Computed values

[perturbation theory (r²SCAN)] BiCaIRb2 in P4/nmm, #129, temperature: 300, bands: hse06, carriers: electrons, doping: 19: high-frequency dielectric constant ε∞ used in the AMSET calculation = 4.3